DFT results

Task: estimate the r²SCAN+rVV10 result for wz-AlN with a cation-site Lu concentration of 33.3% ((0001) epitaxial film, +1% biaxial strain, alloy modeled by one Al$_{32}$Lu$_{16}$N$_{48}$ SQS).
Answer: effective coordination number of Al 3.9, mean bond length of Al 1.924 Å, effective coordination number of Lu 4.1, mean bond length of Lu 2.176 Å, effective coordination number of N 3.6 and mean bond length of N 1.970 Å

Task: estimate the r²SCAN+rVV10 result for the antipolar Pbca polymorph of Hf$_{0.5}$Zr$_{0.5}$O$_2$ co-substituted with aluminum (12.5% of metal sites) and titanium (6.25% of metal sites) and compensated by oxygen vacancies (3.12% of oxygen sites) (fully relaxed, single Hf$_{13}$Zr$_{13}$Al$_4$Ti$_2$O$_{62}$ SQS).
Answer: effective coordination number of Al 5.1, mean bond length of Al 1.899 Å, effective coordination number of Hf 6.6, mean bond length of Hf 2.124 Å, effective coordination number of Zr 6.6 and mean bond length of Zr 2.135 Å